Simulation summary

compound; symmetry; system; method; workfunction [eV]
TiCoAl(10-10) slab; P6_3/mmc; film thickness 3.6 Å; r2SCAN; 2.99